compound  space group  system  method  result
Ge2S3H2  R-3, rhombohedral  +1.5% biaxial strain in the (0001) plane  GW (G0W0@r²SCAN)  calculated minimum direct band gap 4.786 eV
MgIn2S4  P63mc, hexagonal  -0.5% uniaxial strain along [1-100]  r²SCAN+D3(BJ)  calculated minimum direct band gap 0.972 eV
BaNiGe2  R-3m, rhombohedral  -  DFT-HSE06  near-Fermi-level density of states (DOS, window half-width ≈ 0.2 eV) 0.297 states/eV per atom; mean Fermi speed 7.482 10⁵ m/s
MgScAu4Zn2  R3m  R3m order with 75% unlike pairs  DFT-r2SCAN  V/N 17.1 Å3/atom
MoNiCuAl  P4mm, tetragonal  -2% biaxial strain in the (100) plane  PET-OMat-S (machine-learned potential)  V/N 12.8 Å3/atom
ScZr7  Immm, orthorhombic  -  DFT-PBEsol  near-Fermi-level density of states (DOS, window half-width ≈ 0.2 eV) 0.801 states/eV per atom
T′-La2CuO4  I4/mmm  -  MS2  near-Fermi-level density of states (DOS, window half-width ≈ 0.2 eV) 0.106 states/eV per atom
ZrS2  P63mc  -  r²SCAN+rVV10  V/N 23.1 Å3/atom
Y2MnS4  Fd-3m, cubic  +3% uniaxial strain along [001], other dimensions held  DFT-HSE06  maximum site-projected spin moment 4.346 μ_B
Zn5SeTe4  I-4, tetragonal  -  Stillinger-Weber (force field)  G_H 24.58 GPa; polycrystalline Young's modulus (Hill) 65.12 GPa; elastic constant C11 92.29 GPa; elastic constant C12 46.50 GPa; elastic constant C13 48.08 GPa; elastic constant C33 86.24 GPa
Pt7In  Fm-3m, cubic  -  DFT-PBEsol  E_f -0.18 eV per atom
Sn3Si3C4Ge2  Cm, monoclinic  -1.6% biaxial strain in the (001) plane  DFT (LDA)  near-Fermi-level density of states (DOS, window half-width ≈ 0.4 eV) 0.142 states/eV per atom